Computed values

| crystal | space group | system | functional | remark | result |
|---|---|---|---|---|---|
| monoclinic ScIn₄ | P2₁/m | - | DFT-PBEsol | - | volume 23 Å³ per atom |
| trigonal SrFe₂Se₆ | P3̄1m | - | MS0 | doubtful | volume 24 Å³ per atom |
| rhombohedral Fe₂Co₂Ni | R3m | - | EAM (force field) | - | shear modulus (Hill average) 47.22 GPa; Young's modulus (Hill average) 127.8 GPa; elastic constant C11 256.1 GPa; elastic constant C12 108.3 GPa; elastic constant C13 76.44 GPa; elastic constant C33 275.8 GPa |
| monoclinic ordered Hf₀.₅Zr₀.₅S₀.₅Te₀.₅Se | Pm | -2.25% biaxial strain in the (100) plane | rev-vdW-DF2 | - | density of states within about 0.2 eV of the Fermi level 0.198 states/eV per atom; energy relative to the unstrained cell 9.863 meV/atom; mean in-plane stress, positive in tension -2.597 GPa |
| rhombohedral In₄Al₃P₆Sb | R3m | on the lattice of In4Ga3P6Sb | PET-OMat-S (machine-learned potential) | - | elastic constant C44 29.12 GPa; Poisson's ratio (Hill average) 0.271; longitudinal speed of sound in a polycrystal 5.121 km/s; transverse speed of sound in a polycrystal 2.869 km/s; elastic Debye temperature 323.7 K |
| Ba2IrCuO6 | Fm-3m | - | MS0 | - | density of states within about 0.2 eV of the Fermi level 1.298 states/eV per atom |
| MnFe3Co3Pt | Pmm2 | +0.8% biaxial strain in the (010) plane | PBEsol+DMFT | - | largest lasting moment of a d shell in the paramagnet 3.329 μB; largest instantaneous moment of a d shell 3.549 μB |
| monoclinic Hf₂NbS₅Te | Cm | - | DFT (LDA) | - | density of states within about 0.2 eV of the Fermi level 0.404 states/eV per atom |
| trigonal Pb₃Au₂Zn₂P₄ | P3̄m1 | +2.4% shear strain between [11-20] and [0001] | DFT-HSE06 | - | density of states within about 0.4 eV of the Fermi level 0.145 states/eV per atom |
| Mo2Co3Ag2 | R3m | - | DFT-PBEsol | - | formation energy 0.4 eV per atom |
| rhombohedral Cd₄BeSTe₄ | R3m | - | PET-OMAD-S (machine-learned potential) | - | formation energy -0.4 eV per atom |
| monoclinic YAu₃O₆ | C2/m | - | DFT (LDA) | - | hole mass (harmonic mean over directions) 1.357 m_e |